Calculated properties

hexagonal GaScO₃ in #185
functional: DFT-HSE06
ΔEf: -2.8 eV atom⁻¹